Calculated properties

Crystal & Method & Result \\
\hline
GaSb/In$_{0.0625}$Ga$_{0.9375}$Sb heterojunction on GaSb(001) & HSE06 + spin-orbit coupling & conduction band lineup (In$_{0.0625}$Ga$_{0.9375}$Sb measured from GaSb) -0.0691 eV; valence band lineup (GaSb measured from In$_{0.0625}$Ga$_{0.9375}$Sb) -0.0208 eV; calculated E$_{g}$(GaSb) 0.589 eV; calculated E$_{g}$(In$_{0.0625}$Ga$_{0.9375}$Sb) 0.499 eV \\
In0.3125Ga0.6875P/Al0.0625Ga0.9375As on Al0.25Ga0.75As(001) & HSE06 + spin-orbit coupling & conduction band lineup (Al$_{0.0625}$Ga$_{0.9375}$As measured from In$_{0.3125}$Ga$_{0.6875}$P) -0.220 eV; valence band lineup (In$_{0.3125}$Ga$_{0.6875}$P measured from Al$_{0.0625}$Ga$_{0.9375}$As) -0.359 eV; calculated E$_{g}$(In$_{0.3125}$Ga$_{0.6875}$P) 1.95 eV; calculated E$_{g}$(Al$_{0.0625}$Ga$_{0.9375}$As) 1.37 eV \\
Al$_{0.25}$Ga$_{0.75}$As/Al$_{0.3125}$Ga$_{0.6875}$As heterojunction on GaAs(110) & HSE06 + spin-orbit coupling & conduction band lineup (Al$_{0.3125}$Ga$_{0.6875}$As measured from Al$_{0.25}$Ga$_{0.75}$As) 0.0580 eV; valence band lineup (Al$_{0.25}$Ga$_{0.75}$As measured from Al$_{0.3125}$Ga$_{0.6875}$As) 0.0369 eV; calculated E$_{g}$(Al$_{0.25}$Ga$_{0.75}$As) 1.62 eV; calculated E$_{g}$(Al$_{0.3125}$Ga$_{0.6875}$As) 1.72 eV \\
MgSe/MgS$_{0.125}$Se$_{0.875}$ heterojunction on MgSe(001) & HSE06 + spin-orbit coupling & conduction band lineup (MgS$_{0.125}$Se$_{0.875}$ measured from MgSe) -0.00299 eV; valence band lineup (MgSe measured from MgS$_{0.125}$Se$_{0.875}$) 0.0195 eV; calculated E$_{g}$(MgSe) 3.52 eV; calculated E$_{g}$(MgS$_{0.125}$Se$_{0.875}$) 3.54 eV \\